Relaxed structures from a DFT study of interstitial Cu near the interface of SiO2 on Si0.75Ge0.25(001) strained to Si

They can include metastable forms and reference structures, such as a clean host or a free molecule. Learned potentials proposed many of the starting structures, and made any amorphous part.

A periodic cell (CuGe40H12O138Si226, charge +1), relaxed in HSE06:
417
Lattice="10.8886 10.8886 0 -10.8886 10.8886 0 0.5327 0.1803 30.2467" pbc="T T T"
O -8.062 8.198 0.166
O 2.837 8.201 0.156
O -2.548 2.711 0.262
O -2.546 13.607 0.257
Si 1.709 7.077 0.567
Si -6.949 9.322 0.637
Si 3.967 9.314 0.627
Si -6.475 15.008 0.622
Si 4.422 15.016 0.634
Si 1.668 17.992 0.599
Si -1.772 9.072 0.735
Si -9.599 12.157 0.708
Si 1.309 12.178 0.714
Si -3.654 12.493 0.733
Si -1.727 19.999 0.746
Si -1.431 3.773 0.846
Si -3.455 7.342 0.807
Si 7.265 12.452 0.76
Si -1.435 14.679 0.843
Si -3.417 18.264 0.77
Si 2.83 16.312 1.848
Si 2.835 5.41 1.851
Si 5.601 8.2 1.949
Si -2.562 5.498 1.997
Si 0.127 8.088 1.975
Si -5.32 8.198 1.961
Si -8.066 10.918 1.979
Si 2.856 10.92 1.972
Si 5.692 13.654 2.045
Si -2.557 16.415 1.984
Si 0.104 19.092 1.969
Si 8.305 10.85 2.095
Si -2.704 10.88 2.112
Si -5.214 13.66 2.051
Si 0.063 2.6 2.178
Si 0.061 13.508 2.186
Cu -0.406 10.373 2.271
Si 1.515 4.062 3.312
Si -6.689 6.772 3.275
Si 4.22 6.773 3.254
Si -9.414 9.546 3.349
Si -6.677 12.289 3.32
Si 4.232 12.298 3.325
Si 1.524 14.967 3.32
Si -3.893 4.134 3.411
Si -1.197 6.776 3.407
Si -4.054 9.525 3.439
Si 1.551 9.519 3.376
Si 6.869 9.551 3.406
Si -3.897 15.044 3.389
Si -1.179 17.7 3.379
Si 9.621 12.167 3.518
Si -1.303 12.23 3.56
Si 2.905 8.127 4.702
Si -8.02 8.169 4.667
Si -2.584 8.182 4.725
Si -8.007 13.644 4.715
Si 2.897 13.657 4.708
Ge -5.35 16.339 4.749
Ge 5.541 16.338 4.747
Si -2.583 19.076 4.714
Si -2.573 2.746 4.786
Ge 0.156 5.387 4.768
Ge -5.392 10.914 4.796
Ge 5.522 10.91 4.783
Si -2.619 13.678 4.823
Ge 0.151 16.302 4.756
Ge 0.13 21.708 4.839
Ge 0.138 10.832 4.866
Si -6.737 9.499 6.145
Si 4.174 9.507 6.145
Ge -3.938 17.73 6.148
Ge 1.538 17.716 6.14
Si -1.222 4.048 6.182
Ge -3.943 6.834 6.157
Ge 1.531 6.811 6.151
Si -1.275 9.474 6.195
Ge -9.368 12.279 6.153
Ge -3.972 12.286 6.195
Ge 1.546 12.306 6.156
Ge 6.934 12.292 6.183
Si -6.693 14.966 6.153
Si -1.215 14.961 6.183
Si 4.203 14.973 6.16
Si -1.271 20.367 6.19
Si -2.575 5.421 7.523
Si -5.346 8.198 7.532
Si 0.117 8.152 7.538
Si 5.55 8.195 7.535
Si -8.042 10.87 7.537
Si 2.853 10.867 7.534
Si 8.3 10.879 7.55
Si -2.579 16.32 7.527
Si 2.877 16.331 7.547
Si 0.115 19.042 7.533
Si 0.129 2.721 7.564
Si 2.88 5.434 7.554
Si -2.59 10.882 7.553
Si 0.125 13.617 7.56
Si 5.552 13.646 7.551
Si -5.346 13.65 7.558
Si 1.518 4.061 8.897
Si -1.239 6.79 8.881
Si 4.207 6.833 8.91
Si -3.969 9.53 8.896
Si 1.483 9.51 8.884
Si 6.924 9.532 8.897
Si -6.707 12.27 8.872
Si -1.25 12.261 8.916
Si 4.187 12.272 8.868
Si 9.637 12.258 8.917
Si -3.933 14.969 8.897
Si 1.52 14.955 8.893
Si 6.956 14.967 8.897
Si -1.237 17.683 8.882
Si 4.205 17.721 8.91
Si 1.481 20.397 8.885
Si -2.594 8.157 10.223
Si -2.592 19.047 10.225
Ge 0.122 5.407 10.27
Si 2.849 8.197 10.278
Ge -5.359 10.915 10.268
Ge 0.112 10.86 10.289
Ge 5.529 10.914 10.267
Si -8.007 13.622 10.276
Si -2.591 13.633 10.295
Si 2.883 13.623 10.271
Si 8.299 13.631 10.295
Ge -5.308 16.329 10.286
Ge 0.12 16.296 10.269
Ge 5.58 16.328 10.284
Si 2.848 19.086 10.278
Ge 0.11 21.747 10.29
Si -1.289 9.473 11.636
Si 9.6 9.474 11.639
Si -1.233 4.066 11.694
Ge -3.913 6.828 11.697
Ge 1.514 6.792 11.682
Si -6.725 9.57 11.672
Si 4.164 9.57 11.672
Ge -9.357 12.253 11.678
Ge -3.998 12.305 11.71
Ge 1.534 12.255 11.677
Ge 6.889 12.305 11.709
Si -6.666 14.956 11.683
Si -1.232 14.954 11.694
Si 4.223 14.956 11.681
Ge -3.912 17.718 11.698
Ge 1.514 17.679 11.681
Si 0.146 2.718 13.036
Si 0.046 8.112 13.009
Si -5.341 8.237 12.989
Si 5.547 8.237 12.989
Si -2.659 10.817 12.982
Si 8.228 10.817 12.982
Si 0.146 13.605 13.036
Si 0.046 18.999 13.01
Si -2.553 5.426 13.091
Si 2.918 5.424 13.066
Si -8.028 10.899 13.13
Si 2.86 10.9 13.13
Si -2.553 16.315 13.091
Si 2.917 16.311 13.065
Si -5.359 13.676 13.163
Si 5.528 13.676 13.162
Si -1.278 12.176 14.239
Si 9.61 12.177 14.238
Si 1.424 9.436 14.315
Si 1.424 20.324 14.314
Si 1.554 4.047 14.394
Si 4.262 6.887 14.363
Si -4.013 9.525 14.414
Si 6.875 9.525 14.415
Si 1.554 14.935 14.394
Si 4.263 17.775 14.362
Si -1.249 6.803 14.487
Si -3.913 15.022 14.495
Si 6.974 15.023 14.494
Si -1.249 17.691 14.487
Si -6.714 12.308 14.553
Si 4.174 12.308 14.554
Si 0.009 10.758 15.582
Si 10.898 10.759 15.58
Si 2.808 8.158 15.699
Si -2.513 13.535 15.682
Si 8.375 13.535 15.681
Si 2.808 19.047 15.698
Ge 0.204 5.411 15.79
Ge -5.118 5.75 15.835
Ge 5.771 5.75 15.835
Si -2.632 8.215 15.796
Si 8.257 8.216 15.794
Ge 0.204 16.299 15.791
Si 3.012 2.97 15.939
Ge -5.31 10.916 15.89
Ge 5.577 10.915 15.891
Si 3.011 13.858 15.941
O 1.062 0.895 16.3
O 1.062 11.782 16.304
Si -0.817 3.624 16.955
Si -0.816 14.512 16.956
Si 4.202 4.605 17.069
Si 1.809 6.572 17.106
Si -6.928 9.616 17.088
Si 3.961 9.615 17.09
Si -1.481 9.757 17.076
Si 9.408 9.757 17.073
Si -3.592 12.054 17.132
Si 7.296 12.055 17.132
Si 4.202 15.493 17.068
Si 1.81 17.46 17.105
Si 0.801 2.018 17.439
O 2.308 2.631 17.437
Si 0.801 12.906 17.441
O 2.308 13.519 17.438
Ge -3.957 7.184 17.503
Ge 6.933 7.184 17.502
O 3.02 5.605 17.631
O -2.523 10.91 17.624
O 8.366 10.91 17.623
O 3.021 16.493 17.63
H -7.863 10.547 17.774
H 3.026 10.545 17.776
H -1.264 4.009 18.304
O -5.87 14.872 18.329
H -1.263 14.897 18.305
O 5.019 14.872 18.328
O 1.09 7.215 18.413
O -0.902 8.963 18.387
O -4.085 12.916 18.424
O 6.804 12.916 18.424
O 1.092 18.104 18.412
O -0.901 19.852 18.383
Si -5.554 8.577 18.617
Si 5.337 8.576 18.618
O 0.3 1.246 18.766
O 0.299 12.133 18.769
O -3.348 4.483 19.145
Si -4.573 14.304 19.094
Si 6.316 14.304 19.094
O -3.347 15.371 19.143
Si -0.261 18.572 19.149
O -1.303 6.43 19.191
Si -0.261 7.683 19.152
O -1.301 17.318 19.188
Si -2.879 6.031 19.382
Si -2.877 16.919 19.379
O -4.963 9.87 19.457
O 5.928 9.87 19.455
O -6.134 7.551 19.765
O 4.762 7.55 19.769
Si 0.028 1.271 20.353
Si 0.025 12.155 20.356
O 0.159 8.168 20.633
O -5.055 14.008 20.59
O 5.832 14.007 20.589
O 0.158 19.06 20.63
O -1.561 12.095 20.73
O 9.331 12.104 20.729
O 0.669 2.639 20.889
O 0.662 13.522 20.897
O -3.141 6.33 20.968
Si -5.254 10.427 20.954
Si 5.638 10.43 20.951
O -10.191 10.809 20.961
O 0.696 10.805 20.964
O -6.246 11.695 21.014
O 4.64 11.693 21.011
O -3.137 17.216 20.966
O -7.635 13.88 21.243
O 3.249 13.877 21.235
Si -6.321 7.69 21.372
Si 4.576 7.691 21.376
Si -6.18 13.249 21.456
Si 4.705 13.248 21.452
O 1.593 4.993 21.645
Si 0.043 9.463 21.593
O -3.852 10.91 21.567
O 7.038 10.921 21.561
O 1.59 15.876 21.643
Si 0.041 20.355 21.588
O 3.055 7.285 21.73
O 3.047 18.171 21.725
Si 1.778 3.373 21.792
O -5.958 9.219 21.78
O 4.939 9.221 21.781
O -1.538 9.729 21.841
O 9.349 9.734 21.833
Si -2.297 11.156 21.837
Si 8.593 11.162 21.832
Si 1.777 14.256 21.792
O -5.354 6.704 22.198
O 5.544 6.708 22.204
Si -3.866 6.126 22.406
Si -3.857 17.015 22.407
Si 2.338 6.099 22.558
Si 2.33 16.986 22.555
O -3.91 4.57 22.869
O -3.903 15.46 22.871
O 0.776 9.183 22.994
O -5.675 13.433 22.984
O 5.203 13.435 22.982
O 0.772 20.075 22.99
O 1.51 2.842 23.289
O -2.151 11.845 23.282
O 8.738 11.848 23.279
O 1.52 13.724 23.291
O 3.477 5.27 23.352
O 3.47 16.165 23.356
O -3.163 6.97 23.597
O -3.145 17.858 23.593
O 1.357 6.729 23.668
O 1.338 17.614 23.655
Si -4.685 14.4 23.823
Si 6.196 14.399 23.82
H 1.958 3.249 24.034
H 1.97 14.133 24.033
Si 0.667 8.095 24.175
Si 0.67 18.987 24.172
O -0.86 7.766 24.494
O -0.855 18.673 24.515
Si -2.8 12.107 24.725
Si 8.084 12.106 24.721
O -3.681 13.46 24.665
O 7.199 13.456 24.66
Si 3.922 5.126 24.883
Si -2.296 7.236 24.933
O -5.555 15.247 24.895
O 5.329 15.246 24.894
Si 3.919 16.017 24.886
Si -2.29 18.128 24.936
O 7.181 10.815 25.15
O -3.705 10.82 25.16
O 2.744 4.219 25.542
O 1.354 8.673 25.502
O 2.743 15.107 25.546
O 1.389 19.555 25.483
O 4.055 6.575 25.567
O 4.054 17.461 25.578
O 9.306 12.347 25.75
O -2.149 5.839 25.755
O -1.572 12.344 25.752
O -2.14 16.728 25.755
O -2.93 8.384 25.895
O 7.947 8.378 25.895
O -5.446 8.834 25.957
O 5.435 8.839 25.961
Si -4.006 9.568 26.149
Si 6.879 9.569 26.146
H -8.041 10.635 26.109
H 2.832 10.634 26.117
O 0.756 2.693 26.381
O 0.763 13.58 26.4
Si -6.345 7.671 26.658
Si 4.54 7.67 26.653
Si -8.734 9.464 26.655
Si 2.145 9.46 26.664
Si 2.029 3.573 26.834
Si 2.033 14.47 26.844
Si -0.736 2.248 26.863
Si -0.733 13.137 26.868
O -1.52 3.63 27.218
Si -1.91 5.207 27.222
O -1.521 14.515 27.219
Si -1.912 16.094 27.223
O -7.64 8.418 27.28
O 3.24 8.409 27.276
O 6.921 10.203 27.646
O -7.775 13.525 27.572
O 3.121 13.535 27.583
O -3.971 10.193 27.653
O -5.592 15.049 27.654
O 5.307 15.057 27.662
O 1.614 4.778 27.814
O 5.389 6.843 27.77
O -5.491 6.85 27.776
O 1.099 9.967 27.802
O 1.617 15.681 27.816
O 1.09 20.857 27.769
O -0.703 6.046 27.939
O -0.711 16.928 27.949
O -5.535 12.344 27.978
O 5.367 12.357 27.992
O -3.287 16.265 28.048
O -3.277 5.389 28.059
O -0.542 12.083 28.099
O 10.349 12.087 28.091
Si -6.326 13.725 28.245
Si 4.572 13.735 28.254
Si -4.866 16.346 28.323
Si 6.03 16.355 28.332
Si -4.737 11.139 28.715
Si 6.163 11.142 28.718
Si 0.584 5.541 28.784
Si 0.131 10.783 28.798
Si 11.024 10.78 28.786
Si 0.583 16.435 28.792
O -0.968 9.76 29.432
O 9.926 9.76 29.417
O 1.416 6.735 29.494
O 5.122 10.215 29.547
O 1.395 17.628 29.516
H -3.144 7.328 29.603
O -5.762 10.217 29.565
H -3.171 18.195 29.588
O 7.23 11.842 29.7
O -3.663 11.864 29.679
O -6.478 14.029 29.831
O 4.409 14.043 29.839
O 0.035 4.498 29.877
O 0.044 15.368 29.871
O -5.114 16.261 29.931
O 5.785 16.269 29.941
H 2.379 2.398 29.991
H 2.379 13.304 29.985
O -9.925 11.248 30.091
O 0.944 11.262 30.12
